First-principles data

Zn2AlIn3Si2N8 (space group C2)
functional: DFT-r2SCAN
mixing energy relative to ZnAl₂SiN₄ and ZnIn₂SiN₄ in the I4̄2m structure: 14.08 meV atom⁻¹

ZnAlInSiN₄ (space group No. 82)
functional: SG4
mixing energy relative to ZnAl₂SiN₄ and ZnIn₂SiN₄ in the I4̄2m structure: -4.863 meV atom⁻¹